Calculated properties

| Formula | Case | Method | Length of the new S-Ge bond in the product [Å] |
|---|---|---|---|
| Ge(100)-(2×1), with one H on each dimer atom | reaction Ge-H* + BuSH → Ge-SBu* + H2 (BuSH = butanethiol), 1.28 nm² cell | r²SCAN+rVV10 | 2.22 |